DFT results

1. hexagonal Sr3Sb2P [P-62m], +3.6% shear strain between [1-100] and [11-20]: GAM elastic strain energy 2.538 meV atom⁻¹, tangential stress 0.626 GPa
2. Ga4Al2PSb5 [R3], -4.5% biaxial strain in the (10-10) plane, other dimensions held: SevenNet-0 (machine-learned potential) elastic strain energy 41.15 meV atom⁻¹, average in-plane stress (tensile positive) -5.613 GPa
3. orthorhombic AgLiF2 [Pmma]: DFT (PBEsol) (remark: doubtful: the gap is so narrow that the bands may be inverted) me* 0.46 m_0
4. trigonal Al4Ga2As5P [P3m1]: WC calculated band gap 1.00 eV
5. Sb4SSeTe4, sheet, -2% uniaxial strain along a shortest lattice vector: revTPSS (remark: doubtful) ionization potential (IP) 4.90 eV
6. orthorhombic Al4OsLa [Pmma], +1.2% biaxial strain in the (010) plane: BEEF-vdW average volume per atom 19.8 A^3/atom
7. monoclinic CoCaS2O8 [C2/m], -0.5% uniaxial strain along [100]: r2SCAN meta-GGA average volume per atom 12.2 A^3/atom
8. Ba2YAuO6 [P4/mmm], P4/mmm order with 33% unlike pairs: r2SCAN meta-GGA DOS within ~0.4 eV of EF 0.726 states/eV per atom, ΔE vs. Fm-3m order 180.8 meV atom⁻¹
9. monoclinic Cr2CoSe4 [C2/m], +3% biaxial strain in the (001) plane: vdW-DF-C09 net spin moment 1.00 μB/atom
10. tetragonal Cu3Pt [P4/nmm]: r2SCAN meta-GGA average volume per atom 12.5 A^3/atom
11. trigonal ThLi2As2 [P-3m1]: DFT (PBEsol) average volume per atom 21.7 A^3/atom
12. monoclinic PtBa4OI2 [P2/m]: r2SCAN meta-GGA mean O-site bond distance (CN = 6) 2.902 Å